Calculated properties

[DFT (r2SCAN)] hcp Ru(11-20) with one adsorbed Ti atom per cell, 80 Å² surface cell: mean Ru-Ti nearest-neighbour distance for bonds between added atoms and the substrate = 2.83 Å